Computed values

r²SCAN+D3(BJ) run on BrCl2OV (C2/m, #12) finished: density = 3.391 g/cm³, mean distance to the nearest neighbour = 2.101 Å, lattice constant a = 12.85 Å, lattice constant b = 3.555 Å, lattice constant c = 11.00 Å, β of the conventional cell = 121.9 °
DFT (r2SCAN) run on ordered Ba2.5Sr0.5Zn (I4/mmm, #139) finished: density = 3.899 g/cm³, mean distance to the nearest neighbour = 3.659 Å, lattice constant a = 5.908 Å, lattice constant c = 22.08 Å, mean distance from Sr to its 12 nearest neighbours = 4.503 Å, mean distance from Ba to its 12 nearest neighbours = 4.140 Å
DFT (r2SCAN) run on NbRu7 (Fmm2, #42) finished: density = 11.89 g/cm³, mean distance to the nearest neighbour = 2.648 Å, lattice constant a = 5.481 Å, lattice constant b = 8.657 Å, lattice constant c = 9.424 Å, mean distance from the Nb site to its 12 nearest neighbours = 2.711 Å
DFT (r2SCAN) run on CuRh2V (Ama2, #40) finished: density = 10.25 g/cm³, mean distance to the nearest neighbour = 2.515 Å, lattice constant a = 4.283 Å, lattice constant b = 9.412 Å, lattice constant c = 5.148 Å, mean distance from the Cu site to its 12 nearest neighbours = 2.631 Å
r²SCAN+D3(BJ) run on ordered CaI1.25Cl0.75 (Cm, #8) finished: density = 3.436 g/cm³, mean distance to the nearest neighbour = 2.901 Å, lattice constant a = 27.46 Å, lattice constant b = 4.335 Å, lattice constant c = 7.435 Å, β of the conventional cell = 100.3 °
hybrid DFT (HSE06) run on LuScIn2N4 (Cmmm) finished: density = 8.407 g/cm³, mean distance to the nearest neighbour = 2.300 Å, lattice constant a = 6.550 Å, lattice constant b = 9.309 Å, lattice constant c = 3.275 Å, mean distance from the Lu site to its 6 nearest neighbours = 2.357 Å
hybrid DFT (HSE06) run on tetragonal LiO2Y finished: density = 4.168 g/cm³, mean distance to the nearest neighbour = 2.224 Å, lattice constant a = 4.403 Å, lattice constant c = 10.51 Å, mean distance from the O site to its 6 nearest neighbours = 2.359 Å; vs measured: a = 4.44, c = 10.3 Å (tetragonal, powder, metastable, quenched from above 900 C); LiO2Y (phase not stated): density 4.12 g/cm³
DFT (r2SCAN) run on BiK2LaTe4 (P2/m, #10) finished: density = 5.069 g/cm³, mean distance to the nearest neighbour = 3.284 Å, lattice constant a = 8.054 Å, lattice constant b = 4.647 Å, lattice constant c = 8.626 Å, β of the conventional cell = 108.2 °
DFT (r2SCAN) run on InMnSn (P4/nmm) finished: density = 7.200 g/cm³, mean distance to the nearest neighbour = 2.870 Å, lattice constant a = 4.519 Å, lattice constant c = 6.516 Å, mean distance from the In site to its 9 nearest neighbours = 3.047 Å
hybrid DFT (HSE06) run on BrCl2FPdRb2 (Amm2, #38) finished: density = 3.404 g/cm³, mean distance to the nearest neighbour = 2.446 Å, lattice constant a = 4.224 Å, lattice constant b = 9.841 Å, lattice constant c = 10.49 Å, mean distance from F to its nearest neighbour = 2.031 Å
DFT (r2SCAN) run on GaMgRhTi (F-43m, #216) finished: density = 6.816 g/cm³, mean distance to the nearest neighbour = 2.686 Å, lattice constant a = 6.202 Å, mean distance from the Ga site to its 8 nearest neighbours = 2.686 Å
r²SCAN+D3(BJ) run on Br2Cl4PdSe2 (P-1, #2), P = 6 GPa finished: density = 4.669 g/cm³, change in volume = -20.90 %
DFT (r2SCAN) run on NaLiRaSnSe4 (I-4) finished: density = 4.856 g/cm³, mean distance to the nearest neighbour = 2.709 Å, lattice constant a = 7.393 Å, lattice constant c = 8.642 Å, mean distance from Li to its 4 nearest neighbours = 2.615 Å, mean distance from Na to its 4 nearest neighbours = 2.910 Å
DFT (r2SCAN) run on Ba3LaO9Y3 (R3, #146) finished: density = 5.614 g/cm³, mean distance to the nearest neighbour = 2.319 Å, lattice constant a = 6.129 Å, lattice constant c = 26.23 Å, mean distance from Y to its 6 nearest neighbours = 2.298 Å, mean distance from La to its 6 nearest neighbours = 2.425 Å
DFT (r2SCAN) run on AlAuBaGa2 (Imm2, #44) finished: density = 7.362 g/cm³, mean distance to the nearest neighbour = 2.790 Å, lattice constant a = 4.448 Å, lattice constant b = 4.517 Å, lattice constant c = 11.24 Å, mean distance from the Al site to its 4 nearest neighbours = 2.666 Å
DFT (r2SCAN) run on HfO8Zn6 (Fm-3m, #225) finished: density = 7.238 g/cm³, mean distance to the nearest neighbour = 2.114 Å, lattice constant a = 8.623 Å, mean distance from the Zn site to its 6 nearest neighbours = 2.157 Å
DFT (r2SCAN) run on ordered Cd0.125Zn0.875S (P3m1, #156) finished: density = 4.236 g/cm³, mean distance to the nearest neighbour = 2.344 Å, lattice constant a = 3.841 Å, lattice constant c = 25.36 Å, mean distance from the S site to its 4 nearest neighbours = 2.362 Å
DFT (r2SCAN) run on OSe2W (P4/mmm, #123) finished: density = 6.445 g/cm³, mean distance to the nearest neighbour = 2.178 Å, mean distance from O to its 2 nearest neighbours = 1.883 Å, mean distance from Se to its 2 nearest neighbours = 2.474 Å
DFT (r2SCAN) run on Ca3AlGaAs4 (C2) finished: density = 3.935 g/cm³, mean distance to the nearest neighbour = 2.609 Å, lattice constant a = 12.99 Å, lattice constant b = 10.13 Å, lattice constant c = 6.632 Å, β of the conventional cell = 91.11 °
DFT (r2SCAN) run on MoN3Sc (Ama2, #40) finished: density = 4.643 g/cm³, mean distance to the nearest neighbour = 1.898 Å, lattice constant a = 3.582 Å, lattice constant b = 14.38 Å, lattice constant c = 5.080 Å, mean distance from the Sc site to its 6 nearest neighbours = 2.261 Å
DFT (r2SCAN) run on TeSeO6 (R-3), 1 + 1 superlattice finished: density = 6.020 g/cm³, mean distance to the nearest neighbour = 1.814 Å, lattice constant a = 4.784 Å, lattice constant c = 12.63 Å, mean distance from Te to its 6 nearest neighbours = 1.928 Å, mean distance from Se to its 6 nearest neighbours = 1.798 Å
DFT-PBEsol run on CSi7 (Pmm2) finished: density = 2.531 g/cm³, mean distance to the nearest neighbour = 2.129 Å, lattice constant a = 3.621 Å, lattice constant b = 7.343 Å, lattice constant c = 5.148 Å, mean distance from the C site to its 4 nearest neighbours = 1.990 Å
r²SCAN+D3(BJ) run on HfMoS3Te (P3m1) finished: density = 6.484 g/cm³, mean distance to the nearest neighbour = 2.533 Å, mean distance from the Hf site to its 3 nearest neighbours = 2.467 Å
hybrid DFT (HSE06) run on Cl3Mo (R-3c, #167) (remark: not the ground state) finished: density = 3.661 g/cm³, mean distance to the nearest neighbour = 2.459 Å, lattice constant a = 6.158 Å, lattice constant c = 16.76 Å, mean distance from the Cl site to its 2 nearest neighbours = 2.459 Å; vs measured: Cl3Mo (monoclinic): density 3.74 g/cm³ (298 K)